First-principles data

hydrogenated amorphous silicon carbonitride (SiCN:H) with 39% H (modelled as Si36N22C28H54), reaction Si-N + HBr → Si-Br + H-N of one molecule with one Si-N bond, at one 1.76 Å bond picked for a low transition state, with the attacked Si bonded to 1 H, 1 N and 2 C, and the leaving N to 3 Si at angles of 112° and 128° to the bond by PBE0-D3(BJ) on r2SCAN+rVV10 geometries (remark: not checked against measurements; the glass is a bond-switching model; the molecule is no longer intact at the start) -> relative energy ΔE of the reactant complex (free gas + empty glass = 0) -0.66 eV
porous carbon-doped oxide (SiCOH) with a methyl-to-silicon ratio of 2:3 (Si27C18O45H54 supercell), reaction Si-O + H2O → Si-OH + H-O of one molecule with one Si-O bond, representative scissile bond of 1.62 Å, attacked Si center bearing 3 O and 1 C, departing O 2-fold coordinated by Si with a bond angle of 141° by PBE0-D3(BJ) on r2SCAN+rVV10 geometries (remark: not checked against measurements; the glass is a bond-switching model) -> relative energy ΔE of the reactant complex (free gas + empty glass = 0) -0.34 eV